Calculated properties

According to PET-OMat-S+D3(BJ) (machine-learned potential), In₃P₂As in P3m1 (+1.5% (0001) biaxial strain) has a lowest optical phonon frequency at Γ (imaginary shown as negative) of 40.79 cm⁻¹.
According to SevenNet-0 (machine-learned potential), Fe3SO6 in R3 has a lowest optical phonon frequency at Γ (imaginary shown as negative) of -25.20 cm⁻¹.
At the r²SCAN level, CdHg2Zn2Te5 in Imm2 (+2.25% uniaxial strain along [100]) shows a lowest optical phonon frequency at Γ (imaginary shown as negative) of 15.95 cm⁻¹.
According to CHGNet 0.3.0 (machine-learned potential), zinc-blende BP in F-43m (-1% uniaxial strain along [110]) has a lowest optical phonon frequency at Γ (imaginary shown as negative) of 493.6 cm⁻¹.